Simulation summary

* GaMe3 adsorbed on AlN(0001), with OH on three in four of the top Al atoms and H2O on the rest, not dissociated, surface concentration 1.00E14 cm-2: ωB97M-V//r2SCAN+rVV10 (remark: not checked against measurements; the slab has an unscreened polarization field; the surface is metastable, as it has a lower form; a bond of the surface opens) adsorption energy (negative if bound) -0.83 eV
* bare TiC(100), ordered monolayer of the phosphonic acid C4H11O3P (R-PO(OH)2 → RPO3H* + ½ H2, R = butyl), 4.29 molecules per nm², 2 per cell: optB88-vdW on rev-vdW-DF2 geometries (remark: this kind of calculation missed its lab check; such changes were mostly too negative; noisy by about 0.05 eV) change in work function on coating -0.20 eV
* 2H-tungsten disulphide, Cl at the S position, spin state with total moment 0 μB for defect charge +1 and 1 μB for defect charge 0: r2SCAN meta-GGA (remark: this method missed its lab check) transition level above valence band (+1/0) 0.89 eV, transition level below conduction band (+1/0) 0.20 eV
* beta-silicon nitride, Zn at an interstitial site, neutral, defect concentration 1 × 10²⁰ cm⁻³: HSE06 (partly with r2SCAN force constants) + T-matrix and Boltzmann transport (remark: the same calculation in r2SCAN missed its lab check; this method makes the pure crystal's conductivity far too high; rough, as an atom is too loosely held to be harmonic) mean phonon-defect scattering rate (2 THz) 1.4 ns⁻¹, mean phonon-defect scattering rate (3 THz) 21 ns⁻¹, mean phonon-defect scattering rate (4 THz) 27 ns⁻¹, mean phonon-defect scattering rate (6 THz) 68 ns⁻¹, mean phonon-defect scattering rate (8 THz) 64 ns⁻¹, mean phonon-defect scattering rate (12 THz) 130 ns⁻¹
* 4H-silicon carbide, Au at the Si position, 4H polytype, charge -1, spin 1, on the hexagonal site of Si, about Cs symmetry, nucleus: Au with 4 C at 2.13 to 2.14 Å, part of the defect and with the most spin: PBEsol on HSE06 geometries (remark: the ground state is unsure) net spin on the atom (in its Voronoi cell) 0.423 electrons
* fluorinated β-Ga2O3(010), with 11.6 F per nm², ligand transfer F* + SiHCl(CH3)2 → Cl* + SiHF(CH3)2, which hands Cl to a top Ga atom (originally bonded to 3 F and 2 O), 1.37 nm² cell: RPBE//r2SCAN+rVV10 (remark: not checked against measurements; the ligand ends on another atom; the surface is metastable, as it has a lower form) reaction energy (from the most strongly bound state found to the separated products) 0.01 eV
* single gas-phase pair of neutral Ta and Pb atoms, lowest-lying state found, measured from the free-atom dissociation limit: scalar-relativistic PBE0 (remark: not checked against measurements) interaction energy (0.45 Å apart) 7876.2 eV, interaction energy (0.5 Å apart) 5490.0 eV, interaction energy (0.6 Å apart) 2821.5 eV, interaction energy (0.7 Å apart) 1567.5 eV, interaction energy (0.8 Å apart) 911.0 eV, interaction energy (0.9 Å apart) 549.3 eV
* Al/Rh-terminated RhAl(110) with one Rh atom 2.3 Å below the surface replaced by Nb: BEEF-vdW on rescaled rev-vdW-DF2 geometries (remark: the same calculation in rev-vdW-DF2 missed its lab check on pure metals) substitution energy (Nb taken from solid Nb, Rh returned to solid Rh) 2.57 eV, segregation energy (from the like site 4.3 Å deep, negative if this site is favored) -0.54 eV
* a shorted capacitor of wurtzite Al0.75Y0.25N (0001) between B-ended ZrB2(0001) electrodes, 8 cation planes thick, ordered alloy with zigzag chains of the rarer cation, AlB2-type ZrB2 strained to fit the film, abrupt single-domain model: r2SCAN+rVV10 (remark: not checked against measurements; the electrode is strained by up to 5.6%) out-of-plane electric field in the film (negative if it opposes the polarization) 5.8 MV/cm
* rock-salt CaO with 2 Zn for Ca in 16 formula units, one quasi-random cell, stress-free, space group Fmm2, pseudocubic axes a ≤ b ≤ c, single domain at 0 K and fixed strain: r2SCAN+rVV10 with PBEsol's Born charges and ε∞ (remark: this method missed its lab check; functionals disagree on whether it's polar) mean static permittivity 36.7, static permittivity along a 28.1, static permittivity along b 41.0, static permittivity along c 41.0
* bond scission in Si2H6* yielding SiH3SiH2* + H* on Si-terminated TaSi2(10-12) after adsorption of an additional 11.8 Si atoms nm⁻², lateral cell area: 1.53 nm²: RPBE//rev-vdW-DF2 (remark: the reactant is unbound in this method, so this means little) activation barrier from the adsorbed reactant 0.73 eV
* α-Al2O3 in R-3c, Cl on O's site next to Ge on Al's site, charge -1, spin 1/2, about C1 symmetry, nucleus: Ge with 3 O at 2.01 to 2.10 Å and 1 Cl at 2.65 Å, part of the defect and with the most spin: r2SCAN on HSE06 geometries (remark: the isotropic part lacks core polarization) isotropic ⁷³Ge hyperfine coupling a 33.1 MHz, axial ⁷³Ge hyperfine coupling b (A∥ = a + 2b) -43.9 MHz
* amorphous In-Ga-Zn oxide (In:Ga:Zn = 1:3:6), Zn atom (bonded to 4 O; 3.95 Å from the defect) at interstitial H (charge +1; as a hydroxyl; nearest metals Zn at 2.5 Å, Zn at 2.5 Å, Zn at 2.6 Å, Ga at 3.1 Å and In at 3.6 Å): HSE06 on r2SCAN geometries (remark: such values missed their lab check; a learned potential made the glass; includes a lasting rearrangement of the glass) quadrupole coupling C_Q of ⁶⁷Zn -12.0 MHz
* the gas-phase protolysis Ga(CH3)3 + CH3CH2OH → Ga(CH3CH2O)(CH3)2 + CH4: transition-state theory with Eckart tunneling on ωB97M-V//ωB97X-D3(BJ) (remark: this method missed its lab check on rates) log10 of the reaction probability per collision (100 °C, high-pressure limit) -9.6, log10 of the reaction probability per collision (200 °C, high-pressure limit) -8.8, log10 of the reaction probability per collision (300 °C, high-pressure limit) -8.2, log10 of the reaction probability per collision (400 °C, high-pressure limit) -7.7
* tetragonal barium titanium oxide, Pt at the Ba position: DD-RSH-CAM (remark: the perfect host is probably unstable at 0 K) distance from the Pt atom to its nearest neighbour, O (charge 0) 2.02 Å, displacement of the Pt atom from the lattice site (charge 0) 1.60 Å
* zinc-blende gallium(III) phosphide, Tc at the Ga position, charge -1, spin 1/2, about C3v symmetry, nucleus: P with 4 Ga at 2.35 to 2.37 Å, 6.02 Å from the atom with the most spin, mean of 3 alike: r2SCAN on HSE06 geometries net spin on the atom (in its Voronoi cell) 0.022 electrons